Calculated properties

1. orthorhombic Cl3Cs2F2Zn [Amm2, orthorhombic]: r2SCAN+SOC (remark: doubtful: the cell and its end members may not have kept one structure) energy of mixing from Cs2ZnF5 and Cs2ZnCl5 in the P4/mmm structure 0.191 meV/atom